We ran HSE06+D3(BJ) on S-on-O substitution near the interface between an amorphous HfO$_{2}$ overlayer and a MoS$_{2}$ monolayer (interface 1, depth 6.0 Å into a-HfO$_{2}$, 3 hafnium neighbors) (remark: one site in one model; this method missed its lab check) and found that its Fermi level at the +2/0 charge-state crossover, relative to the monolayer MoS$_{2}$ VBM is 1.03 eV, its E$_{CBM}$(monolayer MoS$_{2}$) − ε(+2/0) is 1.09 eV, its (+2/0) charge transition level above the a-HfO$_{2}$ VBM is 1.90 eV and its (+2/0) charge transition level below the CBM of amorphous HfO$_{2}$ is 3.66 eV.